DFT results

With revTPSS, we obtain for low quartz (silicon(IV) oxide) an energy relative to the C2221 phase of 7.39 meV/atom.
With MACE-MPA-0 (machine-learned potential), we obtain for O<sub>7</sub>TaY<sub>3</sub> (Cmcm) an energy relative to the C2221 phase of 4.08 meV/atom.
Calculations on alpha-gallium(III) phosphate (P3<sub>1</sub>21) with BLYP (remark: doubtful: it includes the strain energy of another functional's geometry) yield an energy relative to the C2221 phase of 9.42 meV/atom.
With SevenNet-l3i5+D3(BJ) (machine-learned potential), we obtain for rhombohedral barium titanium oxide (R3m) an energy relative to the C2221 phase of -6.75 meV/atom.